H2O2* → OOH* + H* on Mo(110) precovered with 4.5 N(CH3)2/nm², simulation cell of 1.12 nm² in the surface plane; harmonic transition-state theory on RPBE//rev-vdW-DF2 (remark: the path may rise further; only an estimate, as no saddle converged; further bonds break past the saddle); log10 of the backward rate constant in s⁻¹ (300 °C, per site at unit coverages): 12.8; log10 of the reaction probability per collision from the gas (300 °C, if the layer doesn't block it): -7.5
H abstraction from N2H4* forming NH2NH* and H* on Ir(111) functionalized with 3.1 acac per nm², 1.61 nm² cell, acac: acetylacetonate; harmonic transition-state theory on rev-vdW-DF2 (remark: this method missed its lab check on clean surfaces' barriers; the layer rearranges into a lower form than its reference; the layer rearranges into a higher form than its reference, and a lower one may exist; the layer has a lower arrangement that the search missed; the barrier may be too high, as the path starts above the reactants' lowest state; the search may have missed a lower arrangement of the layer); log10 of the backward rate constant in s⁻¹ (300 °C, per site at unit coverages): 8.9
reaction Rh(EtCp)(chd)* + O* → Rh(cyclo[C(CHCH3)CHCHCHCH])(chd)* + OH* on Rh(100), chd: 1,3-cyclohexadiene; harmonic transition-state theory on RPBE//rev-vdW-DF2 (remark: a bond is so stretched that an adsorbate may be little more than its pieces; an adsorbate's ring lies on the surface, and has nearly left its metal); log10 of the backward rate constant in s⁻¹ (300 °C, per site at unit coverages): -9.6
reaction Ru(cymene)(tmm)* + O* → Ru(cyclo[C(C(CH3)2)CHCHC(CH3)CHCH])(tmm)* + OH* on Ru(0001), cymene: p-cymene, tmm: trimethylenemethane; harmonic transition-state theory on RPBE//rev-vdW-DF2 (remark: an adsorbate's ring lies on the surface, and has nearly left its metal; only an estimate, as no saddle converged); log10 of the backward rate constant in s⁻¹ (300 °C, per site at unit coverages): -14.2
Al(CH3CH(CH2)CH3)2(acac)* → Al(CH3CH(CH2)CH3)2* + acac* on the Al/Ru-terminated RuAl(110) surface, acac: acetylacetonate; harmonic transition-state theory on RPBE//rev-vdW-DF2 (remark: the barrier may be too low, as DFT didn't follow the whole path; DFT didn't follow the whole path); log10 of the backward rate constant in s⁻¹ (300 °C, per site at unit coverages): 5.7; log10 of the reaction probability per collision from the gas (300 °C): -20.8
the reaction Ni(tmeda)Cl2* + SiH3* → Ni(tmeda)Cl* + SiH3Cl* on Ni/Si-terminated NiSi(010) (axes b < a < c), tmeda: tetramethylethylenediamine; harmonic transition-state theory on r2SCAN+rVV10//rev-vdW-DF2 (remark: the same calculation in rev-vdW-DF2 missed its lab check on barriers; the path may rise further; only an estimate, as no saddle converged); log10 of the backward rate constant in s⁻¹ (300 °C, per site at unit coverages): 7.3
Cl transfer to the surface (CoCl2* → CoCl* + Cl*) on the Si-terminated CoSi2(111) slab with a preadsorbed I layer of 6.3 atoms nm⁻², simulation cell of 1.12 nm² in the surface plane; harmonic transition-state theory on RPBE//rev-vdW-DF2 (remark: the layer has a lower arrangement that the search missed; the saddle has no imaginary mode on a rigid slab; counts from the reactant's rearranged layer; the top may be too high, as its layer is in a higher form than the reactant's); log10 of the backward rate constant in s⁻¹ (300 °C, per site at unit coverages): 0.6; log10 of the reaction probability per collision from the gas (300 °C, if the layer doesn't block it): -6.2